Simulation summary

Q: What does DFT (LDA) give for a sheet of PdTiMoSe6 (Cm) (1 layer) (remark: doubtful)?
A: The DOS within ~0.2 eV of EF is 0.181 states/eV per atom.

Task: estimate the DFT (LDA) result for the (001) surface of Pt2Mo-type VNi2 (Immm) (7.5 Å film).
Answer: DOS within ~0.2 eV of EF 1.418 states/eV per atom

Task: estimate the MS2 result for the (0001) surface plane of alpha-titanium (13.7 Å slab).
Answer: DOS within ~0.2 eV of EF 1.317 states/eV per atom

Q: What does DFT (r2SCAN) give for the (111) surface plane of L12 LaPd₃ (4.9 Å slab)?
A: The DOS within ~0.2 eV of EF is 0.313 states/eV per atom.

Q: What does DFT-PBE give for the (110) surface plane of B2 iron rhodium (Pm3̄m) (4.3 Å slab)?
A: The DOS within ~0.2 eV of EF is 0.805 states/eV per atom, the spin polarization ratio near the Fermi energy is -51.05 % and the largest local magnetic moment (spin contribution) is 3.242 μ_B.

Q: What does revPBE give for a (001)-oriented film of AuGa (with a thickness of about 13 Å)?
A: The DOS within ~0.2 eV of EF is 0.343 states/eV per atom.

Q: What does DFT-PBE give for a (110)-oriented film of CoGa (~12 Å thick, outermost Ga replaced by Hf)?
A: The DOS within ~0.2 eV of EF is 0.644 states/eV per atom and the spin polarization ratio near the Fermi energy is -3.15 %.

Task: estimate the DFT-PBEsol result for Hf4PtCd (C2/m).
Answer: DOS within ~0.2 eV of EF 0.599 states/eV per atom

Task: estimate the PBE+D3(BJ) result for a (110)-oriented film of copper (Cu) (with a thickness of about 11 Å).
Answer: DOS within ~0.2 eV of EF 0.284 states/eV per atom

Task: estimate the DFT-PBEsol result for the (112̄0) surface plane of Ni2In-type Zr₂Al (9.7 Å slab).
Answer: DOS within ~0.2 eV of EF 1.177 states/eV per atom

Q: What does LDA (VWN) give for an ultrathin sheet of vanadium diselenide (VSe₂) (P3̄m1) (4-layer-thick film) (remark: not the ground state)?
A: The DOS within ~0.2 eV of EF is 0.771 states/eV per atom and the largest local magnetic moment (spin contribution) is 0.000 μ_B.

Q: What does DFT-PBEsol give for the (100) surface plane of MnVO₄ (Cmmm) (9.4 Å slab)?
A: The DOS within ~0.2 eV of EF is 0.336 states/eV per atom, the spin polarization ratio near the Fermi energy is 9.82 % and the largest local magnetic moment (spin contribution) is 2.386 μ_B.

Task: estimate the DFT-PBEsol result for the (100) surface of C54 TiSi2 (Fddd) (6.0 Å film).
Answer: DOS within ~0.2 eV of EF 0.711 states/eV per atom

Q: What does DFT-PBEsol give for the (010) surface plane of HfTaSi (Pnma) (5.4 Å slab)?
A: The DOS within ~0.2 eV of EF is 0.909 states/eV per atom.

Q: What does DFT-PBE give for the (001) surface plane of Ta₂WSi₆ (C222) (19.7 Å slab)?
A: The DOS within ~0.2 eV of EF is 0.483 states/eV per atom.

Q: What does DFT (LDA) give for FeMn (Pm3̄m) (remark: doubtful: the cells may differ in a second way, such as a distortion that only some of them made, so their differences needn't come from the stated change)?
A: The DOS within ~0.2 eV of EF is 1.261 states/eV per atom.